Simulation summary

| Crystal | Space group | Functional | Compression modulus [GPa] |
|---|---|---|---|
| AgPt | P6̄m2, hexagonal | r²SCAN | 181 |
| O₃₂Ti₁₅Zr | I4̄m2, tetragonal | r²SCAN | 197 |
| Bi₂Ti₂O₇ (bismuth pyrotitanate) | Fd3̄m, cubic | r²SCAN+U | 190 |
| Cu4SnSiTe6 | P1 | r²SCAN+rVV10 | 57 |